Computed values

According to r²SCAN+rVV10, LaRu2Si2 in I4/mmm has a formation enthalpy of -0.94 eV atom⁻¹.

According to HSE06+D3, Ca₃Cd₇(OH)₁₀Cl₁₀ in P2/m, no. 10 has a formation enthalpy of -1.51 eV atom⁻¹.